First-principles data

rev-vdW-DF2 gives RhCl(PF3) adsorbed on Rh(111) precovered with 4.0 I per nm² (1.01 nm² cell) a shortest Rh-Rh bond length at the adsorbate/surface interface of 2.55 Å, a shortest adsorbate-to-substrate Cl–Rh bond distance of 2.39 Å, an adsorbate Rh–Cl bond length of 2.45 Å, an adsorbate Rh–P bond length of 2.15 Å and an adsorbate F–P bond length of 1.59 Å.